When an O atom (bonded to 4 Zn; 3.71 Å from the defect) at an O vacancy holding two H (charge +2; as one H on metal and a hydroxyl; the missing O was bonded to 1 In and 3 Zn; nearest metals Zn at 1.9 Å, In at 1.9 Å, Zn at 2.0 Å, Zn at 3.1 Å and Zn at 3.2 Å) in a-InGaZnO4 at a low density of 4.75 g/cm³ is calculated with LAK on r²SCAN geometries (remark: such values missed their lab check; a learned potential made the glass), the nuclear quadrupole coupling constant C_Q of ¹⁷O is -2.51 MHz.
We ran LAK on r²SCAN geometries on an O atom (bonded to 3 Ga at 1.84 to 1.98 Å) in amorphous-phase Ga2O3 (defect-free, quenched sample 4) (remark: such values missed their lab check; a learned potential made the glass) and found that its nuclear quadrupole coupling constant C_Q of ¹⁷O is 6.25 MHz.